Computed values

According to DFT-HSE06, an O vacancy near the interface of HfO2 on GaN(0001) (1.5 Å into the amorphous HfO2 from interface 2, the N face, (000-1), of GaN against HfO2, total charge +1, reaction: H in the O vacancy → the vacancy + H on a nearby anion) (remark: one path at one site in one model; not checked against measurements) has a ΔE‡ (forward) of 1.94 eV, a barrier height for the reverse reaction of 0.45 eV and a reaction energy, ΔE of 1.50 eV. At the HISS level, near-interface oxygen vacancy in a-La2O3/a-SiO2 (5.9 Å into the amorphous SiO2 from interface 1, total charge 0, reaction: Si-Si + H2O → Si-OH + H-Si) (remark: one path at one site in one model; not checked against measurements) shows a ΔE‡ (forward) of 1.32 eV, a barrier height for the reverse reaction of 2.51 eV and a reaction energy, ΔE of -1.19 eV. At the DFT-r2SCAN level, a Ge dangling bond with three Ge back-bonds in the near-interface region of Ge(001) covered by HfO2 (0.7 Å into the Ge from interface 2, the lower (001) face of Ge against HfO2, total charge -1, reaction: Ge-H + H in a bond of the channel → bare Ge + H2) (remark: one path at one site in one model; the bonds that change differ from those named; not checked against measurements) shows a ΔE‡ (forward) of 0.71 eV, a barrier height for the reverse reaction of 1.53 eV and a reaction energy, ΔE of -0.82 eV. At the r2SCAN+rVV10 level, ordinary Si–O bond in the vicinity of the interface of amorphous HfO2 on amorphous SiO2 (1.3 Å into the amorphous SiO2 from interface 1, total charge 0, reaction: among the atoms of Si-O + HCl, a step that breaks Cl-H and forms O-H and Si-Cl) (remark: one path at one site in one model; a more direct path may be much lower; more than one step, with one saddle converged; not checked against measurements) shows a ΔE‡ (forward) of 2.72 eV.